According to DD-r2SCAN, S on O's site in monoclinic HfO2 (space group P21/c) (on the O site with 3 Hf neighbours at a mean 2.08 Å, net spin 0 μB at charge +8 and 1 μB at charge +7) (remark: it has rearranged away from the named sites; the same atoms are lower as another defect; one charge is never the lowest (negative U); an unsure charge correction) has a (8+/7+) charge transition level above the VBM of 1.78 eV and a (8+/7+) charge transition level below the CBM of 4.80 eV.